Computed values

Q: What does ωB97M-V/SMD//B3LYP-D4 give for the second transition state in the aqueous cleavage of the Ge-O bond of Ge(OH)3-OSiH3 (a cluster model of SiGe's oxide) by HF (6 further explicit waters, etchant at 1 mol/L, associative path; at this point: 2 H transfers)?
A: The Ge-O WBO (bond to leaving group) is 0.43, the IAO charge on the central Ge atom is 1.77 e and the intrinsic atomic orbital (IAO) charge of the departing oxygen is -0.90 e.

Task: estimate the ωB97M-V/SMD//B3LYP-D4 result for the sixth transition state in the aqueous cleavage of the Ge-O bond of Ge(OH)F2-OGe(OH)3 (a cluster model of GeO2) by HF2⁻ (3 further explicit waters, etchant at 1 mol/L, associative path; at this point: Ge-O breaks).
Answer: Ge-O WBO (bond to leaving group) 0.04, IAO charge on the central Ge atom 1.90 e and intrinsic atomic orbital (IAO) charge of the departing oxygen -0.88 e

Q: What does ωB97M-V/SMD//B3LYP-D4 give for the third transition state in the aqueous cleavage of the Ge-O bond of Ge(OH)3-OSiH3 (a cluster model of SiGe's oxide) by H3PO4 (6 further explicit waters, etchant at 1 mol/L, associative path; at this point: Ge-O breaks)?
A: The Ge-O WBO (bond to leaving group) is 0.14, the IAO charge on the central Ge atom is 1.77 e and the intrinsic atomic orbital (IAO) charge of the departing oxygen is -0.89 e.

Q: What does ωB97M-V/SMD//B3LYP-D4 give for the second transition state in the aqueous cleavage of the Ge-O bond of Ge(OH)3-OSiH3 (a cluster model of SiGe's oxide) by OH⁻ (4 further explicit waters, etchant at 1 mol/L, associative path; at this point: H transfer)?
A: The Ge-O WBO (bond to leaving group) is 0.60, the IAO charge on the central Ge atom is 1.71 e and the intrinsic atomic orbital (IAO) charge of the departing oxygen is -1.02 e.

Q: What does ωB97M-V/SMD//B3LYP-D4 give for the second transition state in the aqueous cleavage of the Ge-O bond of Ge(GeH3)(OH)2-OGeH3 (a cluster model of germanium's native oxide) by OH⁻ (3 further explicit waters, etchant at 1 mol/L, associative path; at this point: Ge-O breaks)?
A: The Ge-O WBO (bond to leaving group) is 0.20, the IAO charge on the central Ge atom is 1.33 e and the intrinsic atomic orbital (IAO) charge of the departing oxygen is -0.96 e.